Simulation summary

Mo2VSe2Te4 [P3m1], neutral Se vacancy (site 2 of 2), 36-atom cell by r2SCAN+rVV10 -> net spin magnetisation per cell 4.03 Bohr magnetons, maximum site-projected spin moment 1.280 Bohr magnetons
scheelite-type CaMoO4 [No. 88], point defect Ti_Ca, 1 in 4 by DFT-r2SCAN -> net spin magnetisation per cell 2 Bohr magnetons, maximum site-projected spin moment 1.207 Bohr magnetons
AlGaP2 [No. 156], point defect V_Al (q = 0) (site 3 of 4), 48-atom cell by DFT-r2SCAN -> net spin magnetisation per cell 2.999 Bohr magnetons, maximum site-projected spin moment 0.415 Bohr magnetons
BiCo2GaNb2 [No. 122], point defect V_Nb (q = 0), 24-atom cell by r2SCAN+rVV10 (remark: doubtful) -> net spin magnetisation per cell 0.334 Bohr magnetons, maximum site-projected spin moment 0.904 Bohr magnetons
Al2As8Ga3In3 [No. 8], point defect Er_Al (site 1 of 2), 1 in 6 by DFT-PBEsol (remark: doubtful) -> net spin magnetisation per cell 2.752 Bohr magnetons, maximum site-projected spin moment 2.632 Bohr magnetons
Al3Ga4P7 [No. 146], point defect O_P (site 3 of 3), 1 in 21 by DFT-PBEsol (remark: doubtful) -> net spin magnetisation per cell 0.215 Bohr magnetons, maximum site-projected spin moment 0.007 Bohr magnetons
O8Si2Sr3V [No. 164], point defect v_Sr (q = 0) (6-fold site), 42-atom cell by r2SCAN+D3(BJ) -> net spin magnetisation per cell 7 Bohr magnetons, maximum site-projected spin moment 2.184 Bohr magnetons
InGa6AlN8 [P-4m2], neutral Ga vacancy (site 2 of 2), 32-atom cell by DFT-PBEsol -> net spin magnetisation per cell 3.001 Bohr magnetons, maximum site-projected spin moment 0.416 Bohr magnetons